In3Al3Ga2As8 (Pm) by DFT-LDA → volume per atom 24.0 Å³ per atom
monoclinic AlIn3Ga2Te4S4 (Pm, No. 6) by PET-OMat-S (machine-learned potential) (remark: doubtful: the cell and its end members may not have kept one structure) → formation energy referenced to the Pm phases of In2GaTe2S2 and Al2GaTe2S2 3.069 meV per atom